Calculated properties

BaBi3O4Te2 (space group Amm2) by r²SCAN → total magnetic moment per atom 0.00 μB/atom